Simulation summary

r2SCAN+U gives Li2 O6 Pu1 Sc1 (space group R3) a size of the spin moment per plutonium atom with spin-orbit interaction included of 1.14 Bohr magnetons.
DFT-r2SCAN gives the 99Ru Mössbauer spectrum of Zr2Ru5SiB2 (space group P4/mbm) an average isomer shift relative to Ru metal of -0.24 mm/s.
DFT-r2SCAN gives In7 Rh4 Y3 (space group C2/m) a 4d-projected electron count per Y site in the occupied bands of 1.9, an occupied Y 4d band centre relative to E_F of -2.32 eV, a 4d-projected electron count per Rh site in the occupied bands of 8.5, an occupied Rh 4d band centre relative to E_F of -2.20 eV, a 5s-projected electron count per In site in the occupied bands of 1.1 and an occupied In 5s band centre relative to E_F of -6.09 eV.
r2SCAN+rVV10 predicts that Cl6 Rb1 Ta1 (space group R-3m) has an in-plane (ab) electron effective mass of 2.1 mₑ and an electron effective mass along c of 2.4 mₑ.
DFT-r2SCAN gives Ga1 Ni2 Y1 (space group Pmma) a main component V_zz of the EFG tensor at Y of 3.28 ×10²¹ V/m², a η_Q(Y) of 0.00, a main component V_zz of the EFG tensor at Ga of 5.85 ×10²¹ V/m², a η_Q(Ga) of 0.62, an absolute value of the nuclear quadrupole coupling constant of gallium of 24.2 MHz and a highest-frequency Ga NQR line of 12.8 MHz.
DFT-r2SCAN gives Ce2 Cu1 O2 Se2 (space group P42/nmc) a heat of formation of -2.53 eV atom⁻¹.
DFT-r2SCAN predicts that Y3RhPd (space group P-1) has a main component V_zz of the EFG tensor at Rh of -10.6 ×10²¹ V/m², a η_Q(Rh) of 0.40, a main component V_zz of the EFG tensor at Pd of -9.93 ×10²¹ V/m², a η_Q(Pd) of 0.49, an absolute value of the nuclear quadrupole coupling constant of palladium of 158 MHz and a highest-frequency Pd NQR line of 45.6 MHz.
DFT-r2SCAN gives As1 Ca1 Ge1 Ru2 (space group I4mm) a D(E_F) of 0.53 per eV per atom.
DFT-r2SCAN predicts that C1 Hf1 Sb1 Zr1 (space group P-3m1) has a reflectance dip wavelength of 480 nm and a dip reflectivity R_dip of 43 %.
r2SCAN+rVV10 predicts that C4H9NO4S (space group Pc) has a 2p-projected electron count per C site in the occupied bands of 2.4, an occupied C 2p band center relative to the valence band maximum of -5.78 eV, a 1s-projected electron count per H site in the occupied bands of 0.5, an occupied H 1s band center relative to the valence band maximum of -6.68 eV, a 2p-projected electron count per O site in the occupied bands of 4.7 and an occupied O 2p band center relative to the valence band maximum of -3.69 eV.
DFT-r2SCAN gives Al1 Ga3 Y4 (space group Pmm2) an average QTAIM charge of Y of 1.55 e, an average QTAIM charge of Ga of -1.78 e and an average QTAIM charge of Al of -0.87 e.
DFT-r2SCAN gives As4 Au3 Mg1 Sr2 (space group P-4m2) a volume per atom of 22.4 Å³/atom.
r2SCAN+rVV10 gives Br4 Cs1 S1 Ta1 (space group C2) an electron band mass of 1.60 mₑ.
DFT-r2SCAN gives Cd3 O4 Zn1 (space group P-43m) an elastic shear modulus of 20.1 GPa, a Young's modulus E of 57.1 GPa, a Poisson's coefficient ν of 0.42, a ρ of 6.45 g/cc, a bulk modulus under hydrostatic loading of 117 GPa and a Ranganathan–Ostoja-Starzewski anisotropy index of 2.4.
r2SCAN+rVV10 shifted to the HSE06 gap predicts that K3 Rb2 S3 (space group I4/m) has a threshold energy for direct absorption of 1 per micrometer of 4.12 eV, a calculated E_onset − E_g of 1.43 eV, a threshold energy for direct absorption of 10 per micrometer of 4.92 eV, a direct optical absorption coefficient α at λ = 589 nm of 0.00 per μm and an ideal solar cell efficiency for a 0.5 μm thick absorber with direct absorption only of 2.4 %.
DFT-r2SCAN predicts that B1 Fe1 Ir1 (space group Fdd2) has a μ_0M of 0.97 T and an electron spin polarisation at ε_F of -54 %.